Crystal	Symmetry	Theory	Remark	Magnetic moment per atom [Bohr magnetons per atom]
monoclinic AlInCuTe₄	P2₁, no. 4	r2SCAN+rVV10	-	0.00
tetragonal Bi₄NiY₂	P-4m2, no. 115	r2SCAN+rVV10	-	0.00
L21 GaTiFe₂	-	r2SCAN+rVV10	the magnetic order is undecided	0.90
triclinic Mn₉Ni₃O₁₆	P1, no. 1	r2SCAN+U	-	1.11
Sn2VO6	Pbcn	r2SCAN+U+rVV10	the magnetic order is undecided	0.11
monoclinic MoAg₂K₈S₈	C2, no. 5	r2SCAN	-	0.00
orthorhombic In₂TiC	Pmmn, no. 59	r2SCAN	-	0.00
monoclinic BeMg₃O₄	Cm, no. 8	HSE06	-	0.00